DFT results

crystal, symmetry, system, theory, remark, result
monoclinic HfO2, P21/c, "Nb on Hf's site next to Si on Hf's site, charge 0, spin 1/2, about C1 symmetry, nucleus: Nb with 7 O at 2.01 to 2.27 Å, part of the defect and with the most spin", PBEsol on HSE06 geometries, -, atomic spin population (Voronoi partitioning) 0.665 electrons
bare a-InGaZnO4, -, "reaction TiCl4 → TiCl3* + Cl* (dissociative adsorption), in-plane supercell area of 1.16 nm²", transition-state theory on r2SCAN+rVV10, this method missed its lab check on barriers; a lower path may exist; one patch of a glass that a learned potential made, decadic logarithm of the unimolecular rate constant (s⁻¹) for reaction of the adsorbed complex at 100 °C 7.0; decadic logarithm of the unimolecular rate constant (s⁻¹) for reaction of the adsorbed complex at 200 °C 8.2; decadic logarithm of the unimolecular rate constant (s⁻¹) for reaction of the adsorbed complex at 300 °C 8.9; decadic logarithm of the unimolecular rate constant (s⁻¹) for reaction of the adsorbed complex at 400 °C 9.4
the reaction (CH3)3CNH2* → CH3C(CH2)(CH3)NH2* + H* on Rh(111) precovered with 6.0 Cl per nm², -, 1.01 nm² cell, RPBE//rev-vdW-DF2, "the barrier may be too high, as the path starts above the reactants' lowest state; any barrier to entering the layer is left out", "Ea,app (from the gas-phase reactant) 1.28 eV"
alpha-quartz SiO2, -, "pair made of Cu at an interstitial site and a B substitutional on Si, N↑ − N↓ equivalent to 1 μB at q = -1 and 0 μB at q = -2, higher-lying local minimum at q = -2", DD-r2SCAN, one charge is never the lowest (negative U); such values missed their lab check, "vertical PL energy, conduction band electron captured by the defect at q = -1 0.35 eV; vertical photoionisation energy for electron release from charge state -2 3.67 eV; vertical photoluminescence energy for hole capture at charge -2 6.91 eV; vertical absorption energy for exciting a valence band electron to the defect at charge -1 10.23 eV"
clean Pt(111), -, "O atom (in O2; bonded to O, and to Pt of the surface) of reacted O3 (split into O2 (on Pt) and O (on Pt)), adsorption density 0.94 nm⁻²", r2SCAN ΔSCF on r2SCAN+rVV10 geometries, not checked against measurements; other products may be lower, "O 1s XPS BE shift (ref. O bonded to O in O3 gas, adsorbate-free surface WF added) -5.40 eV; O 1s XPS shift, initial-state part (ref. O bonded to O in O3 gas, Φ of adsorbate-free surface added) -0.39 eV; screening contribution to the O 1s binding energy shift vs. O bonded to O in gaseous O3 (adsorbate-free surface work function added) -5.01 eV"
LaCl3(10-10), -, "reaction La* + 3 Cl* + 3 CH3SH(g) → La vacancy + La(SCH3)3(g) + 3 HCl(g) at a top La atom (originally bonded to 8 Cl), 1.96 nm² cell", r2SCAN+rVV10, this method missed its lab check on which materials etch, overall reaction energy per removed atom 7.46 eV
monoclinic ZrO2, -, "pair made of a N substitutional on O and a Ga substitutional on Zr, charge -1, spin 1/2, on the O site with 3 Zr at a mean 2.09 Å, about C1 symmetry, nucleus: O with 3 Zr at 2.04 to 2.17 Å, 2.96 Å from the atom with the most spin", r2SCAN on HSE06 geometries, this charge is never the stable one, ¹⁷O nuclear quadrupole coupling e²Qq/h -0.59 MHz; atomic spin population (Voronoi partitioning) 0.025 electrons
single Cs atom on freestanding monolayer 1H-WS2 with one W and its six coordinating S atoms removed, -, -, HSE06+rVV10 on r2SCAN+rVV10 geometries, the same calculation in r2SCAN+rVV10 missed its lab check; the empty opening is metastable, "−ΔE_ads at the most stable site, relative to the free atom 3.67 eV; saddle-point energy for passing through, measured from the free-atom limit -1.97 eV; energy relative to an adatom on the pristine sheet at its deepest site -2.03 eV; energy at the through-sheet saddle point with respect to an adatom on the defect-free sheet -0.33 eV"